Computed values

HfTaRu$_2$ (space group P4/mmm) / DFT-r2SCAN / wavelength of the dip in R(λ) 690 nm / reflectance at the dip 42 %
Cu$_5$Al$_3$ (space group Cmmm) / DFT-r2SCAN / computed bandgap 0.00 eV
FrAs$_4$O$_6$Br (space group P6/mmm) / r2SCAN+rVV10 / hole effective mass in the ab plane 0.80 m0
SrLaRh$_2$Ga$_4$ (space group Amm2) / DFT-r2SCAN / electron occupation of the 5d subshell per lanthanum atom 2.1 / lanthanum 5d band centre (filled states only, Fermi level at zero) -2.54 eV / electron occupation of the 4f subshell per lanthanum atom 0.2 / lanthanum 4f band centre (filled states only, Fermi level at zero) -1.62 eV / electron occupation of the 4d subshell per rhodium atom 8.4 / rhodium 4d band centre (filled states only, Fermi level at zero) -2.56 eV
NiPt(NH3)4(C2O4)2·4H2O (space group I222) / r2SCAN+U+rVV10 / d$_{NN}$(H–O) 0.98 angstrom / d$_{NN}$(N–H) 1.02 angstrom / d$_{NN}$(C–O) 1.24 angstrom / d$_{NN}$(Ni–O) 2.00 angstrom / d$_{NN}$(N–Pt) 2.05 angstrom
KMnF$_4$·H$_2$O (space group C2/c) / r2SCAN+U / density of states effective mass for electrons 15 m0 / conduction-band effective DOS at 300 K 1.4e+21 cm^-3 / energy separation to the next conduction band of the same spin 0.00 eV / spin splitting between the conduction band edges 0.05 eV / effective hole mass 24 m0 / hole DOS effective mass 14 m0
B2 ScRu (space group Pm-3m) / DFT-r2SCAN / Im ε$_{inter}$ at ħω = 0.5 eV 18 / Im ε$_{inter}$ at ħω = 0.75 eV 11 / Im ε$_{inter}$ at ħω = 1 eV 3.3 / Im ε$_{inter}$ at ħω = 1.25 eV 2.5 / Im ε$_{inter}$ at ħω = 1.5 eV 3.5 / Im ε$_{inter}$ at ħω = 2 eV 6.5
C9H13CuN4S4 (space group P-1) / r2SCAN+rVV10 / formation energy from the elements 0.00 eV atom⁻¹
Cs$_3$PtP$_2$ (space group C2/c) / r2SCAN+rVV10 / optical dielectric constant (real part, 633 nm) 6.8 / imaginary permittivity ε″ at 633 nm 5.9
Ac$_2$CuNiO$_6$ (space group Fm$\bar{3}$m) / r2SCAN+U / Cu-site μ$_{spin}$ magnitude (incl. SOC) 0.70 μB / Ni-site μ$_{spin}$ magnitude (incl. SOC) 0.82 μB / total spin mag. moment incl. SO coupling 0.62 μB per formula unit
NiPt$_5$Ga$_2$ (space group Pbam) / DFT-r2SCAN / maximum ρλ over the transport axes 23.8 ×10⁻¹⁶ Ω m² / current spin polarization -2 %
CsVS$_2$ (space group C2/c) / r2SCAN+rVV10 shifted to the HSE06 gap / static refractive index n(0) 2.25 / optical dielectric constant 5.07 / n at 589 nm 2.45 / long-wavelength birefringence 0.578 / birefringence (λ = 589 nm) 0.717 / photon energy hν at the 1 per micron onset of direct absorption 1.80 eV